With rev-vdW-DF2, we obtain for AbbA BcA stacking of PtSSe (S-Pt-Se, bottom to top) on GaS (site order bottom to top, uppercase = anion, coherently strained layers) (remark: not checked against measurements) a valence band edge referenced to the upper vacuum level of -5.427 eV and a vacuum-aligned CBM (top-side vacuum reference) of -4.281 eV.

Calculations on a 5-layer stack of InSe in AbbA BccB AbbA CaaC AbbA stacking (stacking listed bottom to top, anions in uppercase) with HSE06 on r2SCAN+rVV10 geometries (remark: not checked against measurements) yield a VBM vs. upper vacuum level (at 0.09 of Γ→M) of -5.877 eV, a projected weight of the highest-energy valence band state on layer 1 from the bottom of 9 %, a projected weight of the highest-energy valence band state on layer 2 from the bottom of 23 %, a projected weight of the highest-energy valence band state on layer 3 from the bottom of 32 %, a projected weight of the highest-energy valence band state on layer 4 from the bottom of 26 % and a projected weight of the highest-energy valence band state on layer 5 from the bottom of 10 %.

With optB86b-vdW, we obtain for the AbbA BaaB-stacked GaSe-type In2SSe bilayer, upper layer S-In-In-Se and lower layer Se-In-In-S from the bottom (stacking listed bottom to top, anions in uppercase) (remark: not checked against measurements) a valence band edge referenced to the upper vacuum level of -5.965 eV and a vacuum-aligned CBM (top-side vacuum reference) of -4.726 eV.

Calculations on a 6-layer stack of BN in Ab Ca Ab Bc Ca Ab stacking (stacking listed bottom to top, anions in uppercase) with HSE06 on r2SCAN+rVV10 geometries (remark: not checked against measurements) yield a VBM energy at 0.95 of the way from Γ to K, with the vacuum level above the slab set to zero of -6.201 eV, a projected weight of the highest-energy valence band state on layer 1 from the bottom of 16 %, a projected weight of the highest-energy valence band state on layer 2 from the bottom of 76 %, a projected weight of the highest-energy valence band state on layer 3 from the bottom of 8 %, a projected weight of the highest-energy valence band state on layer 4 from the bottom of 0.00 % and a projected weight of the highest-energy valence band state on layer 5 from the bottom of 0.00 %.

With rev-vdW-DF2 with spin-orbit coupling, we obtain for a HfSSe/HfSe2 van der Waals bilayer in AbC BcA stacking, upper HfSSe layer with Se facing HfSe2, S facing vacuum and Hf in between (site order bottom to top, uppercase = anion, coherently strained layers) (remark: not checked against measurements; rough, as the gap is nearly or fully closed) a VB edge position at Γ relative to E_vac on the upper side of -5.359 eV, a projected weight of the highest-energy valence band state on layer 1 from the bottom of 99 %, a projected weight of the highest-energy valence band state on layer 2 from the bottom of 1 %, a conduction band minimum at M relative to the top vacuum level of -5.239 eV, a proportion of the conduction-band-edge state localised in layer 1 from the bottom of 49 % and a proportion of the conduction-band-edge state localised in layer 2 from the bottom of 51 %.

With rev-vdW-DF2, we obtain for a bilayer van der Waals heterostructure of CdCl2 on ZrSe2 in the antiparallel AbC BaC configuration (site order bottom to top, uppercase = anion, coherently strained layers) (remark: not checked against measurements) a valence band edge referenced to the upper vacuum level of -5.765 eV and a vacuum-aligned CBM (top-side vacuum reference) of -5.291 eV.

Calculations on rhombohedrally stacked bilayer MoSi2N4 (AbBcBbA–BcCaCcB) (+4% in-plane biaxial strain, sites labeled bottom to top, uppercase for anions and lowercase for cations) with rev-vdW-DF2 with spin-orbit coupling (remark: not checked against measurements) yield a VB edge position at Γ relative to E_vac on the upper side of -5.109 eV, a projected weight of the highest-energy valence band state on layer 1 from the bottom of 97 %, a projected weight of the highest-energy valence band state on layer 2 from the bottom of 3 %, a conduction band minimum at K relative to the top vacuum level of -4.345 eV, a proportion of the conduction-band-edge state localised in layer 1 from the bottom of 0.00 % and a proportion of the conduction-band-edge state localised in layer 2 from the bottom of 100 %.

Calculations on a bilayer of α-In2Se3-type Al2Se3 (fourfold side down) on α-In2Se3-type Al2Se3 (fourfold side up) in AcBbA BaAcB stacking (stacking listed bottom to top, anions in uppercase) with optB86b-vdW (remark: not checked against measurements) yield a valence band edge referenced to the upper vacuum level of -6.593 eV and a vacuum-aligned CBM (top-side vacuum reference) of -5.075 eV.

With r2SCAN+rVV10, we obtain for a bilayer of MoSiGeN4 (N-Si-N-Mo-N-Ge-N from the bottom) in AbBcBbA BcCaCcB stacking (stacking listed bottom to top, anions in uppercase) (remark: not checked against measurements) a VB edge position at Γ relative to E_vac on the upper side of -5.809 eV, a projected weight of the highest-energy valence band state on layer 1 from the bottom of 2 %, a projected weight of the highest-energy valence band state on layer 2 from the bottom of 98 %, a conduction band minimum at K relative to the top vacuum level of -4.759 eV, a proportion of the conduction-band-edge state localised in layer 1 from the bottom of 100 % and a proportion of the conduction-band-edge state localised in layer 2 from the bottom of 0.00 %.

Calculations on an AP-stacked heterobilayer of GaSe-structured AlSe over SnS2 with the AbC BaaB stacking sequence (site order bottom to top, uppercase = anion, coherently strained layers) with HSE06 on r2SCAN+rVV10 geometries (remark: not checked against measurements) yield a VBM energy at 0.33 of the way from Γ to K, with the vacuum level above the slab set to zero of -6.354 eV, a projected weight of the highest-energy valence band state on layer 1 from the bottom of 6 %, a projected weight of the highest-energy valence band state on layer 2 from the bottom of 94 %, a conduction band minimum at M relative to the top vacuum level of -5.007 eV, a proportion of the conduction-band-edge state localised in layer 1 from the bottom of 99 % and a proportion of the conduction-band-edge state localised in layer 2 from the bottom of 1 %.

Calculations on monolayer MgBr2 on monolayer GaSe (parallel, AbbA BcA stacking) (site order bottom to top, uppercase = anion, coherently strained layers) with r2SCAN+rVV10 (remark: not checked against measurements) yield a VBM energy at 0.21 of the way from Γ to K, with the vacuum level above the slab set to zero of -5.898 eV, a projected weight of the highest-energy valence band state on layer 1 from the bottom of 97 %, a projected weight of the highest-energy valence band state on layer 2 from the bottom of 3 %, a conduction band minimum at Γ relative to the top vacuum level of -3.538 eV, a proportion of the conduction-band-edge state localised in layer 1 from the bottom of 98 % and a proportion of the conduction-band-edge state localised in layer 2 from the bottom of 2 %.

With DFT-LDA, we obtain for an SnS-type monolayer of SnSiTe2 (Si and Te above, Sn and Te below) (relaxed from a polar start) (remark: not checked against measurements; another form is lower than the polar one) a valence band edge referenced to the upper vacuum level of -4.326 eV and a vacuum-aligned CBM (top-side vacuum reference) of -3.831 eV.